Calculated properties

compound; symmetry; case; method; remark; result
ordered Sr0.5Ca0.5AgF4; I422, tetragonal; -; SevenNet-l3i5 (machine-learned potential); -; "S-wave velocity of the polycrystalline material 2.312 km/s; Debye temperature ΘD from the average sound velocity 311.3 K"
LaPd2Sb2(100) surface; P4/nmm, tetragonal; 4.6 Å thick film; r2SCAN; -; "average distance from each atom to its closest neighbor 2.736 Å; film thickness measured between the outermost atomic centers 3.104 Å; closest atom–atom distance 2.686 Å"
Sc2SiSe; Cmcm, orthorhombic; -; r2SCAN; -; formation energy from the elements -1.39 eV atom⁻¹
MoRh5Ga4; P4/mmm, tetragonal; -; PBEsol; -; formation energy from the elements -0.59 eV atom⁻¹
NaCuMnSe2; Cm, monoclinic; neutral native Se interstitial (Se_i), calculated in a cell of 30 atoms; PBEsol; -; "net spin magnetisation per cell 0.000 μB; largest on-site spin moment 3.852 μB"
GeHfO3(11-20) surface; R3m, rhombohedral; 5.8 Å thick film; r2SCAN+D3(BJ); -; conduction band minimum below the vacuum level 2.66 eV
RuPt5; P4/mmm; -; r2SCAN; -; mean atomic volume 15.0 Å3/atom
Fr2AgAuCl6(100) surface; I4/mmm, tetragonal; 14.5 Å thick film; HISS; -; theoretical lowest direct bandgap 2.639 eV
Sc4NiCu2Ga; R-3m; neutral Ni-on-Ga antisite, 32-atom cell, from the pure elements; HSE06; doubtful: it includes the strain energy of another functional's geometry; energy of formation 0.43 eV
MgCu2; P6_3/mmc, hexagonal; neutral Mg monovacancy (V_Mg), calculated in a cell of 36 atoms; r2SCAN+rVV10; -; density of states N(E) averaged over approximately EF ± 0.4 eV 0.369 states/eV per atom
MgSc3In2(110) surface; P4/mmm, tetragonal; 10.0 Å thick film; HSE06; -; theoretical VBM–CBM gap 0.00 eV
Ti4W; P21/m; (010) surface, 9.1 Å film; r2SCAN; -; density of states N(E) averaged over approximately EF ± 0.2 eV 1.416 states/eV per atom
FePtCu(100) surface; Imm2, orthorhombic; 4.0 Å thick film; HSE06; -; "density of states N(E) averaged over approximately EF ± 0.2 eV 0.284 states/eV per atom; spin polarization P close to the Fermi level -25.90 %"
ZrAuAl2; Cmcm; (100) surface, 10.2 Å film; rMS-RPBEl; doubtful: it includes the strain energy of another functional's geometry; surface energy γ 1.63 J m-2
CsPo; P63/mmc; (11-20) surface, 9.3 Å film; HSE06; doubtful: it includes the strain energy of another functional's geometry; surface energy γ 0.20 J m-2
Sn2Sb2Se5; P-3m1, trigonal; As substituting for Sb (As_Sb), 1 of 8 replaced; rVV10; -; ΔE_sub 0.48 eV